Compound; Symmetry; Case; Functional; Remark; Result
Cl2N4Sr4W; P2_1/m; -; DFT-r2SCAN; -; "m*_h,a 1.1 mₑ; effective hole mass parallel to b 2.3 mₑ"
YbOsB4; Pbam; -; DFT-r2SCAN; -; V/N 10 A^3/atom
Au4BaBi4; P4_2/nmc; -; r2SCAN+rVV10; -; "NN Au–Au separation 2.76 Å; shortest Au–Bi bond length 2.88 Å; shortest Ba–Bi bond length 3.88 Å"
CaIn6Pt; P4/mmm; -; DFT-r2SCAN; -; "5d orbital population per Pt atom (occupied states) 9.0; Pt 5d-band center vs. E_F (occupied states) -3.66 eV; 5s orbital population per In atom (occupied states) 1.1; In 5s-band center vs. E_F (occupied states) -5.95 eV; 5p orbital population per In atom (occupied states) 2.2; In 5p-band center vs. E_F (occupied states) -3.29 eV"
Ac3PtO6; P2/m; -; DFT-r2SCAN; -; "hull distance 0.0 meV atom⁻¹; cohesive energy (E_coh) 6.24 eV atom⁻¹; crystallographic density D_x 9.58 g/cc; formation energy with SOC -2.914 eV atom⁻¹"
AgCl6CrMn; P-31c; -; r2SCAN+U shifted to the HSE06 gap; -; "n_∞ 1.97; electronic contribution to the dielectric constant 3.89; refractive index n (λ = 589 nm) 2.06; static electronic birefringence 0.011; birefringence at 589 nm 0.007; ν_d 12"
AcBi2Cs3Se6; C2/m; -; r2SCAN+rVV10; -; "hole effective mass at 11° from the a axis 1.3 mₑ; effective hole mass parallel to b 1.8 mₑ; hole mass 11° off the ab-plane normal 6.0 mₑ"
K4CrS4; P42/nmc; -; r2SCAN+rVV10; -; total magnetic moment per atom 0.2 μB per atom
F7FrY2; Cmmm; -; r2SCAN with spin–orbit coupling; -; "SOC-induced valence-band spin splitting 0.00 meV; linear-in-k valence-band spin-splitting parameter 0.00 eV Å; spin-orbit-induced spin splitting in the conduction band 0.00 meV; spin-splitting coefficient α for conduction electrons 0.00 eV Å"
Ag2BaSe3SiTe; P1; -; r2SCAN+rVV10; -; "elastic modulus c11 53.6 GPa; elastic modulus c12 30.2 GPa; elastic modulus c13 24.9 GPa; elastic modulus c22 55.0 GPa; elastic modulus c23 30.9 GPa; elastic modulus c33 75.8 GPa"
LaMg2Pt; Cmcm; -; DFT-r2SCAN; -; "Mg NQCC (absolute value) 3.74 MHz; max. NQR freq. (Mg) 1.03 MHz"
Ir2Na2PtSe6; C2/m; -; DFT-r2SCAN; -; "hull distance 14 meV atom⁻¹; cohesive energy (E_coh) 4.05 eV atom⁻¹; crystallographic density D_x 7.37 g/cc; formation energy with SOC -0.656 eV atom⁻¹"
PdSc2Sn; P2_1/m; -; DFT-r2SCAN; -; "Drude plasma energy ħΩ_p 1.68 eV; √⟨v_F²⟩ 2.81 ×10⁵ m/s; λ × ρ_0 53.5 ×10⁻¹⁶ Ω m²; lowest plasma frequency ω_p 1.53 eV; highest plasma frequency ω_p in any direction 1.90 eV; resistivity × MFP along the best axis 45.8 ×10⁻¹⁶ Ω m²"
paulmooreite (As2O5Pb2); -; -; DFT-r2SCAN; -; energy separation between the two highest valence bands 0.00 eV
Al7Ca3Ni2; R-3m; -; DFT-r2SCAN; -; "mean Ca Bader volume 14.2 Å3; mean Ni Bader volume 25.7 Å3; mean Al Bader volume 18.5 Å3"
ZnNiF5; C2/c; -; r2SCAN+U; elastically unstable; elastic modulus c46 12.0 GPa
Ti6RhIr; Cmmm; 193Ir Mössbauer spectrum; DFT-r2SCAN; -; Ir Mössbauer isomer shift with respect to iridium metal 1.59 mm/s
Ce2Ge3Li2; Cmcm; -; DFT-r2SCAN; -; "Ce 5d contribution to N(E_F) in states per eV per Ce atom 0.27; Ce 4f contribution to N(E_F) in states per eV per Ce atom 0.55; Ge 4s contribution to N(E_F) in states per eV per Ge atom 0.007; Ge 4p contribution to N(E_F) in states per eV per Ge atom 0.17"
CuPd4Pt4; I4/mmm; -; DFT-r2SCAN; -; "average Bader charge of Pd 0.06 e; average Bader charge of Pt -0.17 e; average Bader charge of Cu 0.44 e"
S2TaV5; Immm; -; DFT-r2SCAN; -; "shortest V–S bond length 2.34 Å; shortest Ta–V bond length 2.70 Å"
ScHfAl6; P4/mmm; -; DFT-r2SCAN; -; "interband contribution to ε_2 at 0.5 eV 53; interband contribution to ε_2 at 0.75 eV 40; interband contribution to ε_2 at 1 eV 22; interband contribution to ε_2 at 1.25 eV 15; interband contribution to ε_2 at 1.5 eV 13; interband contribution to ε_2 at 2 eV 21"
Sr6MgAg5; Immm; -; DFT-r2SCAN; -; V/N 31 A^3/atom
K2Pb2Se6U; C2/m; -; r2SCAN+rVV10 shifted to the HSE06 gap; -; "calculated absorption threshold measured from the band-gap energy 0.50 eV; direct optical absorption onset E_onset at 10 μm⁻¹ 2.35 eV; coefficient of direct absorption for 589 nm light 0.29 per μm; photovoltaic efficiency limit of a 0.5 μm film from direct optical transitions 14.9 %"
Zr4NiGe; I422; -; DFT-r2SCAN; -; V/N 19 A^3/atom
MgNiF4; I41md; -; DFT-HSE06; -; calculated electronic band gap 6.4 eV
H4KLiZn; P6_3; -; DFT-r2SCAN; -; energy separation between the two highest valence bands 0.00 eV
CsGeRbSe3; C2/m; -; r2SCAN+rVV10; -; "Rb NQCC (absolute value) 8.70 MHz; max. NQR freq. (Rb) 4.46 MHz; zz component of the Ge electric-field-gradient tensor in its principal axis system -8.22 ×10²¹ V/m²; EFG asymmetry parameter η at the Ge site 0.76; Ge NQCC (absolute value) 39.0 MHz; max. NQR freq. (Ge) 6.18 MHz"
ClCs3O; Pnma; -; r2SCAN+rVV10; -; "mean Cs Bader volume 37.0 Å3; mean O Bader volume 19.1 Å3; mean Cl Bader volume 36.1 Å3"
Cs2Pa3NpO12; R-3m; -; DFT-r2SCAN; -; "hull distance 27 meV atom⁻¹; cohesive energy (E_coh) 6.54 eV atom⁻¹; crystallographic density D_x 6.34 g/cc; formation energy with SOC -3.309 eV atom⁻¹"
Ba(BrO3)2; Fdd2; -; DFT-r2SCAN; -; "electron effective mass along a 2.1 mₑ; conduction-band effective mass along c 3.0 mₑ; electron effective mass m_e* along the b direction 4.2 mₑ"
Ni6SnGe; P-6m2; -; DFT-r2SCAN; -; density of states at the Fermi level 0.52 per eV per atom
BiIn2O6Sc; R3; -; r2SCAN shifted to the HSE06 gap; -; "n_∞ 2.19; electronic contribution to the dielectric constant 4.80; refractive index n (λ = 589 nm) 2.27; static electronic birefringence 0.058; birefringence at 589 nm 0.059; ν_d 20"